Computed values

[Boltzmann equation in r2SCAN] BaPbW2O8 [I-4], temperature: 300: mean lattice thermal conductivity in r2SCAN at 300 K = 0.77 W/(m K), lattice thermal conductivity in its worst direction at 300 K by the Boltzmann equation in r2SCAN = 0.75 W/(m K), ratio of the best direction's lattice thermal conductivity to the worst's at 300 K by the Boltzmann equation in r2SCAN = 1.05, mean width of the phonons, as a share of their frequency, at 300 K by the Boltzmann equation in r2SCAN = 6.2 %, share of the lattice thermal conductivity that is tunnelling between modes at 300 K by the Boltzmann equation in r2SCAN = 40 %
[DFT (r2SCAN)] Na5Ge(PO4)3 [R32]: magnetic moment = 0.0 μB per atom
[DFT (r2SCAN)] Li2PtNbO2 [P-6m2]: formation energy = -1.9 eV per atom
[HSE06+D3] Lu3SCl7 [P3m1]: magnetic moment = 0.0 μB per atom
[DFT-PBE] Zn2AlPS2 [R3m]: volume = 20 Å³ per atom
[rev-vdW-DF2] AgSn5Sb3P [R3m]: calculated band gap = 0.0 eV
[HSE06+D3] Hg2CdCl4 [C2/m]: formation energy = -0.9 eV per atom
[r2SCAN, for the best-conducting or the mean polarisation] YZn2Ge2 [I4/mmm]: energy of the lowest plasmon for the best-conducting or the mean polarisation = 14.85 eV
[DFT (r2SCAN)] LiSrN [P42/mmc]: electronic permittivity = 5.84
[r2SCAN+rVV10, harmonic] Rb3Ag3Sn14Sb6 [Pm-3], element: Rb: root-mean-square displacement of Rb along one axis at 298 K by r2SCAN with dispersion forces = 0.249 Å
[DFT (r2SCAN)] ordered ZnTe0.25S0.75 [I-42m]: density = 4.67 g/cm³, energy above competing phases = 42 meV/atom, cohesive energy = 2.96 eV/atom
[isotropic Eliashberg theory in PBEsol] YMgRh4 [F-43m]: superconducting temperature by isotropic Eliashberg theory = 1.4 K
[DFT (r2SCAN)] SrMg2RuH8 [P-3m1]: magnetic moment = 0.0 μB per atom
[DFT (r2SCAN)] K4Ba5W7O28 [P-4]: electronic permittivity = 2.98, lowest optical vibration at Γ = 22 cm⁻¹, highest vibration at Γ, with the longitudinal shift = 942 cm⁻¹
[DFT (r2SCAN)] TiBeSi [P63/mmc]: phonon-limited resistivity at 300 K = 13 μΩ cm
[vdW-DF3-opt2] LiMoN2 [R3m]: magnetic moment = 0.0 μB per atom